Simulation summary

cubic RhGa (Pm-3m) (on the lattice of CoGa) was studied in HISS, where its computed bandgap energy equals 0.00 eV.